Crystal & Space group & Case & Method & Impurity formation energy for a Fermi level at the center of the band gap [eV] \\
\hline
orthorhombic BiTaO4 & - & substitutional zirconium on the tantalum site (ZrTa) & the study of a defect (r2SCAN, against HSE06's band edges) & 0.18 \\
InS & Pnnm & Cd on In's site & the study of a defect (r2SCAN, against HSE06's band edges, with one trapped carrier's self-interaction removed) & 0.85 \\